Computed values

Interstitial P in β-GaS (P63/mmc) was studied in r2SCAN+rVV10, against HSE06's band edges, where its donor level below the CBM equals 2.04 eV, its acceptor level position above E$_v$ equals 0.79 eV and its depth of the defect's deepest level from the nearer band edge equals 0.79 eV.